{"formula": "adsorbate-free Ru(0001)", "case": "surface Ru atom (bonded to H and 9 Ru, and to C and Si of the adsorbate; 0.1 Å above the adsorbate-free surface's top heavy atom; one of 2 alike) beside reacted SiHMe3 (split into C3H9Si (on Ru) and H (on Ru)), at a coverage of 0.99/nm²", "xc": "RPBE ΔSCF on r2SCAN+rVV10 geometries", "remark": "its lab check passed, but had no case like this; other products may be lower", "Ru 3d5/2 binding energy (referenced to the Fermi level, calibrated to one measured line) [eV]": 279.75, "XPS chemical shift of Ru 3d5/2 from the substrate component [eV]": -0.25}